cadmium tin phosphide (R3m, #160), (112̄0) face, 6.3-Å-thick slab / GGA-PBE / average nearest-neighbor distance: 2.505 Å / film thickness measured between the outermost atomic centers: 4.884 Å / minimum distance between any two atoms: 2.436 Å
HfZrN (Pmn21), C substituting for N, 12.5% C / r²SCAN / density of electronic states g(E) within roughly 0.4 eV on either side of the Fermi level: 0.424 states/eV per atom
bcc indium, (001) face, 9.3-Å-thick slab / GGA-PBEsol (remark: doubtful: the k-mesh, or the interpolation on it, may be too coarse) / density of electronic states g(E) within roughly 0.2 eV on either side of the Fermi level: 0.467 states/eV per atom
Fe1 Ru1, (110) film, approx. thickness 8 Å, Ni instead of the outermost Ru / GGA-PBE / WF: 4.61 eV